DFT results

BaCaVF7 [P2_1/c, monoclinic]
functional: r2SCAN+U
G: 23.5 GPa
Young's modulus (Y): 62.0 GPa
Poisson's coefficient ν: 0.32
ρ: 4.20 g/cm^3
bulk modulus: 56.4 GPa
universal anisotropic index: 0.91

Sc4AsTe4 [C2/m, monoclinic]
functional: r2SCAN+rVV10
⟨V_Bader⟩(Sc): 11.7 Å3
⟨V_Bader⟩(As): 31.9 Å3
⟨V_Bader⟩(Te): 39.1 Å3

BaCu2Zn5 [Immm]
functional: r2SCAN meta-GGA
closest Cu–Zn contact distance: 2.40 Å
closest Ba–Cu contact distance: 3.34 Å

La4TiO4Se4 [C2/m, monoclinic]
functional: r2SCAN meta-GGA
CBM effective mass: 0.85 m_e

CaFe2O4-type NaMn2O4
functional: r2SCAN+U
G: 74.0 GPa
Young's modulus (Y): 184 GPa
Poisson's coefficient ν: 0.24
ρ: 4.61 g/cm^3
bulk modulus: 110 GPa
universal anisotropic index: 0.76

TiW [Fd-3m]
functional: r2SCAN meta-GGA
ħω_p (intraband, unscreened): 6.54 eV
position of the lowest plasmon resonance: 10.33 eV
plasmonic figure of merit −ε′/ε″ at 633 nm: 0.00
opaque-surface solar absorptance α_sol: 40 %
VLT (10 nm film): 26 %
mean ε2 over 800–2500 nm (interband only, no Drude term): 21

TlCuScBr6 [C2, monoclinic]
functional: r2SCAN+rVV10
net magnetization: 0.0 μB per atom

Ir2Cu2Zn3 [P-1, triclinic]
functional: r2SCAN meta-GGA
closest Cu–Zn contact distance: 2.55 Å
closest Ir–Zn contact distance: 2.57 Å

Zr6NiSi2 [P-62m, hexagonal]
functional: r2SCAN meta-GGA
closest Zr–Ni contact distance: 2.60 Å
closest Zr–Si contact distance: 2.85 Å

Sr8CrRh3O16 [I-42m, tetragonal]
functional: r2SCAN meta-GGA
⟨V_Bader⟩(Sr): 16.1 Å3
⟨V_Bader⟩(Cr): 6.7 Å3
⟨V_Bader⟩(Rh): 10.4 Å3
⟨V_Bader⟩(O): 13.1 Å3

PdAu6Al2 [C2/m]
functional: r2SCAN meta-GGA
450 nm reflectance: 53 %
550 nm reflectance: 61 %
633 nm reflectance: 69 %
650 nm reflectance: 70 %

MgHf2Zr [P4mm, tetragonal]
functional: r2SCAN meta-GGA
L*: 81
CIE 1976 a* coordinate: 1
b* (CIELAB color): 3
chroma C*: 3

Hf3Fe8Ge [R3m]
functional: r2SCAN meta-GGA
Hf 5d partial density of states at the Fermi level per eV per Hf atom: 0.29
Fe 3d partial density of states at the Fermi level per eV per Fe atom: 0.33
Ge 4s partial density of states at the Fermi level per eV per Ge atom: 0.036
Ge 4p partial density of states at the Fermi level per eV per Ge atom: 0.29

TbWC2 [Pnma, orthorhombic]
functional: r2SCAN meta-GGA
ħω_p (intraband, unscreened): 3.20 eV
smallest principal Drude plasma energy ħω_p: 2.46 eV
position of the lowest plasmon resonance: 17.05 eV
opaque-surface solar absorptance α_sol: 50 %
VLT (10 nm film): 27 %
hyperbolic spectral bandwidth Δ(ħω): 0.00 eV

Sc3Hf2Sb3 [P6_3/mcm, hexagonal]
functional: r2SCAN meta-GGA
atomic volume: 22 Å3/atom

Ca2CoTaO6 [P2_1/m, monoclinic]
functional: r2SCAN+U
closest Co–O contact distance: 1.96 Å
closest Ta–O contact distance: 1.97 Å
closest Ca–O contact distance: 2.32 Å